Computed values

According to r2SCAN, Sc3IrGa3Si2(10-11) surface (P-62m, No. 189) (half a layer of Ga termination above Sc) has a half the trace of the surface stress tensor (tensile positive) of 0.9 N/m. According to r2SCAN+rVV10, LiBH4·H2O(001) surface (P21/c, No. 14) (O termination above H) has a half the trace of the surface stress tensor (tensile positive) of -0.1 N/m. At the r2SCAN level, ZrMnSi(001) surface (Pnma, No. 62) (Zr termination above Si) shows a half the trace of the surface stress tensor (tensile positive) of 0.8 N/m. According to r2SCAN, BaIrZnGa2(101) surface (P4/mmm, No. 123) (half a layer of ZnGa termination above BaIrGa) has a half the trace of the surface stress tensor (tensile positive) of 0.6 N/m. According to r2SCAN, Fe2CoGa(100) surface (F-43m, No. 216) (half a layer of FeGa termination above FeCo) has a half the trace of the surface stress tensor (tensile positive) of 3.6 N/m. According to r2SCAN+rVV10, LuNb6Cl18(10-14) surface (R-3, No. 148) (Cl termination above Cl, Cl, Cl, Nb and Cl) has a half the trace of the surface stress tensor (tensile positive) of 0.1 N/m. At the r2SCAN+rVV10 level, Sb4(P2Se6)3(001) surface (P21/c, No. 14) (Se termination above Se) shows a half the trace of the surface stress tensor (tensile positive) of -0.1 N/m. According to r2SCAN, the (101) surface of RhIr3 (I4/mmm) (ending in half a plane of Rh over Ir) has a half the trace of the surface stress tensor (tensile positive) of 3.3 N/m.